Computed values

[rev-vdW-DF2] AlH(N(CH3)2) on RuAl(110) terminated by both Al and Ru: closest Al(ads)–Ru(surf) contact = 2.43 angstrom, shortest bond from adsorbate Al to surface Al = 2.86 angstrom, closest H(ads)–Ru(surf) contact = 1.68 angstrom, adsorbate Al–N bond length = 1.78 angstrom, adsorbate C–N bond length = 1.45 angstrom, adsorbate Al–H bond length = 1.97 angstrom